Calculated properties

r²SCAN+rVV10 gives Ir3Sr2O8 (space group C2/m) a bulk modulus B of 133 GPa.
r²SCAN+rVV10 gives ordered Mg0.25Zn0.75Te (space group I-42m) a bulk modulus B of 48 GPa.
DFT (PBEsol) gives Cr16SiB15 (space group Amm2) a bulk modulus B of 310 GPa.
DFT (PBEsol) gives Zn2NiLa2 (space group Cmcm) a bulk modulus B of 59 GPa.
DFT (r2SCAN) gives IrRhBi2Ba4O10 (space group C2) a bulk modulus B of 83 GPa.
DFT (r2SCAN) gives SrCa3Ni13 (space group R3m) a bulk modulus B of 86 GPa.
DFT (r2SCAN) predicts that Ti4C3Te (space group P63/mmc) has a bulk modulus B of 189 GPa.
DFT (r2SCAN) gives MgSc3N (space group Pm-3m) a bulk modulus B of 96 GPa.
DFT (r2SCAN) predicts that UB6O12 (space group R-3) has a bulk modulus B of 12 GPa.
DFT (r2SCAN) predicts that InAuS2 (space group R-3m) has a bulk modulus B of 69 GPa.
DFT (r2SCAN) predicts that Os12Re12Hf5 (space group I-43m) has a bulk modulus B of 329 GPa.
DFT (r2SCAN) gives Nb4RbO10 (space group P21/c) a bulk modulus B of 40 GPa.
DFT (r2SCAN) predicts that Bi6CdO4(PO4)4 (space group P-1) has a bulk modulus B of 69 GPa.
DFT (r2SCAN) gives MgAc2SiN4 (space group P21/m) a bulk modulus B of 121 GPa.
DFT (r2SCAN) predicts that Th4N5H (space group P2/m) has a bulk modulus B of 120 GPa.
DFT (r2SCAN) predicts that Mn5GeSi2 (space group Cmcm) has a bulk modulus B of 142 GPa.
r²SCAN+rVV10 predicts that Y2O6S (space group C2/c) has a bulk modulus B of 137 GPa.
DFT (r2SCAN) predicts that Sc4As3Se (space group P-6m2) has a bulk modulus B of 90 GPa.
DFT (r2SCAN) gives Mo3(P2O7)2 (space group P-1) a bulk modulus B of 86 GPa.
DFT (r2SCAN) gives Ti4Ca3SrO12 (space group Pm) a bulk modulus B of 159 GPa.
DFT (r2SCAN) gives Gd4CuHf2O12 (space group P-1) a bulk modulus B of 158 GPa.
r²SCAN+rVV10 gives Na2Si2Se5 (space group Cmcm) a bulk modulus B of 21 GPa.
DFT (PBEsol) predicts that Ru2BaSiC (space group Cmcm) has a bulk modulus B of 140 GPa.
r²SCAN+rVV10 predicts that GaSr4NaAs2Te3 (space group P21/c) has a bulk modulus B of 39 GPa.